DFT (PBEsol) predicts that PbSnRh<sub>10</sub> (C2/m) (uniaxially strained by +1% along [100]) (remark: without LO-TO splitting) has a highest optical phonon frequency at Γ of 230 1/cm.